Simulation summary

- FeB-type TiSi: r2SCAN fraction of the positive contribution to thermal expansion canceled by modes with negative Grüneisen parameters at 300 K (r2SCAN) 0.00 %, orientationally averaged coefficient of linear thermal expansion α_L at 300 K from fully quasiharmonic r²SCAN calculations 8.3 ppm/K; vs lab value: linear thermal expansion coefficient 8.82 10⁻⁶/K (orthorhombic)
- Sc3TaRu3 (R3m): r2SCAN mass per unit volume 8.28 g/cm³, E_compound − E_competing phases 135 meV per atom, cohesion energy 6.03 eV atom⁻¹, total density of states (TDOS) at E_F 0.63 per eV per atom
- orthorhombic Ni₃Sb (Pmmn): the Boltzmann equation for a metal (on r²SCAN's electron-phonon coupling, with PBEsol's spin-orbit correction) r2SCAN electron mean free path at 300 K, including any spin-orbit correction 7.8 nm, resistivity due to electron-phonon scattering at 300 K 11.86 μΩ cm, electrical resistivity of a square nanowire 8 nm wide at 300 K (r2SCAN, with any SOC correction) 16.2 μΩ cm, Drude relaxation time at 300 K (r2SCAN, with any spin-orbit correction) 16.7 fs, r2SCAN electrical resistivity anisotropy ratio (max/min, including any SOC correction) 1.76, r2SCAN electron-phonon resistivity at 300 K in the lowest-resistivity direction, including any SOC correction 9.18 μΩ cm
- monoclinic Zr₆C₅ (C2/m): r2SCAN electrical resistivity of a square nanowire 8 nm wide at 300 K (r2SCAN, with any SOC correction) 33.6 μΩ cm, Drude relaxation time at 300 K (r2SCAN, with any spin-orbit correction) 19.0 fs, ρ_ph(77 K) from Ziman's formula (r2SCAN, with any SOC correction) 1.21 μΩ cm, plasma frequency ω_p (r²SCAN, with any spin-orbit correction) 3.55 eV, d ln ρ_e-ph/dT at T = 300 K (r2SCAN, SOC-corrected where applicable) 0.493 % per K, r2SCAN electrical resistivity anisotropy ratio (max/min, including any SOC correction) 1.41
- BiPdSbO6 (P312): strained cells' stresses (r²SCAN) longitudinal elastic modulus (AMSET input) 236 GPa
- monoclinic HfVO₄ (P2/c), temperature: 300: Boltzmann equation in r²SCAN r2SCAN BTE mode-averaged phonon linewidth normalized by frequency at 300 K 1.89 %, fractional contribution of intermode tunnelling to κ_ph at T = 300 K from the phonon Boltzmann equation in r2SCAN 4.96 %
- rhombohedral Sr₃SnN₃ (R3̄): r2SCAN volume per atom 21.0 A^3/atom
- wurtzite-stannite Cu2ZnGeS4 (Pmn21): Boltzmann equation in r²SCAN fractional contribution of intermode tunnelling to κ_ph at T = 300 K from the phonon Boltzmann equation in r2SCAN 2.00 %, max-to-min anisotropy ratio of the phonon thermal conductivity at 300 K from r²SCAN BTE calculations 1.21, minimum principal component of κ_ph(300 K) from the BTE at the r²SCAN level 7.65 W/mK, r2SCAN BTE mode-averaged phonon linewidth normalized by frequency at 300 K 2.60 %, orientationally averaged κ_lat at 300 K from r2SCAN 8.63 W/mK
- (112) tetragonal CaFeO₄ surface (I4₁/a): r2SCAN surface energy 0.96 J m-2
- orthorhombic Zr₃GeSi (Cmmm): r²SCAN+rVV10 net transport spin polarization along the majority-spin direction 0.00 %, RMS Fermi velocity v_F,rms 3.31 10⁵ m/s, minimum plasma energy ħω_p over all directions 3.24 eV, resistivity × mean free path (ρλ) 14.5 10⁻¹⁶ Ω m², ρ × λ (best axis) 12.1 10⁻¹⁶ Ω m², highest ρλ among the transport axes 16.5 10⁻¹⁶ Ω m²
- scheelite SrWO₄: HSE06 computed min. direct gap 6.18 eV, computed band gap with SOC 6.13 eV, mass per unit volume 6.27 g/cm³, E_compound − E_competing phases -134 meV per atom; vs lab value: density 6.372 g/cm³ (tetragonal, X-ray)
- rhombohedral Rb₂Ta₄O₁₁ (R3̄c): r²SCANh computed band gap E_g 4.59 eV
- GeSb3Te6 (R3), (0001) surface: r²SCAN+rVV10 surface energy 0.27 J m-2
- LiGeSbTe3 (P3m1): r²SCAN+rVV10 volume per atom 27.8 A^3/atom
- (201̄) monoclinic Cs₃Nd(PO₄)₂ surface (P2₁/m): r2SCAN surface energy 0.32 J m-2
- Sr5Ge2N6 (C2/c): Boltzmann equation in r²SCAN fractional contribution of intermode tunnelling to κ_ph at T = 300 K from the phonon Boltzmann equation in r2SCAN 38.00 %, max-to-min anisotropy ratio of the phonon thermal conductivity at 300 K from r²SCAN BTE calculations 1.19, r2SCAN phonon thermal conductivity κ_ph in the direction of poorest heat conduction at 300 K 1.06 W/mK, r2SCAN BTE mode-averaged phonon linewidth normalized by frequency at 300 K 3.90 %, Tr(κ_L)/3 at 300 K from DFT (r2SCAN) and the Boltzmann transport equation 1.14 W/mK
- (001) tetragonal LiBeAs surface (P4/nmm): r2SCAN ionization potential (IP) 3.27 eV
- La3Zn3Ga2 (Cmcm): r²SCAN, from the optical spectrum free-carrier plasma frequency ω_p 2.35 eV
- (0001) rhombohedral Mn₃CrSe₆ surface (R3̄): r2SCAN surface energy 0.47 J m-2
- Zr2CAs (P63/mmc), (10-10) surface: r2SCAN work function φ 4.19 eV
- orthorhombic RaTa₈O₁₄ (Pbam): r2SCAN mass per unit volume 10.91 g/cm³, E_compound − E_competing phases -1 meV per atom, cohesion energy 7.38 eV atom⁻¹
- (310) tetragonal Mn₈Rh surface (I4/mmm): r2SCAN surface energy 2.02 J m-2
- PbS2 (R-3m): r²SCAN+rVV10 modulus of elasticity in shear 16 GPa, Young's modulus E 42 GPa
- (011̄8) rhombohedral YZr₃N₄ surface (R3̄m): r2SCAN work function φ 1.91 eV
- orthorhombic Y₄Au₃Ge (Pmm2): r2SCAN mass per unit volume 8.88 g/cm³, E_compound − E_competing phases 22 meV per atom, cohesion energy 4.78 eV atom⁻¹, total density of states (TDOS) at E_F 0.55 per eV per atom
- HgTe (F-43m): r2SCAN enthalpy of formation -0.20 eV atom⁻¹; vs lab value: formation enthalpy -0.165 eV/atom (298 K)
- spinel CdIn₂O₄: HSE06, with r²SCAN's spin-orbit correction computed photodiode band gap 2.52 eV
- monoclinic Zn₃Al₂SeS₅ (Cm), temperature: 300: Boltzmann equation in the hybrid HSE06 HSE06-BTE ⟨κ_l⟩ at 300 K 9.98 W/mK, κ_L along the lowest-κ_L direction (HSE06, 300 K) 9.00 W/mK, κ_ph anisotropy ratio (max/min, 300 K, HSE06-BTE) 1.17, HSE06-BTE average phonon linewidth normalized by frequency at 300 K 1.25 %, coherence fraction κ_C/κ_L at 300 K (HSE06, BTE) 1.52 %
- KNaSe (Pnma): vdW-DF-cx enthalpy of formation -1.14 eV atom⁻¹
- cubic Lu₃Au₃Sb₄ (I4̄3d): HSE06 computed band gap E_g 0.98 eV
- BiGe4Te5 (R-3m): r²SCAN, from the Fermi surface average plasma frequency 4.86 eV
- (213̄0) hexagonal MgTa₂N₃ surface (P6₃/mcm): r2SCAN work function φ 3.40 eV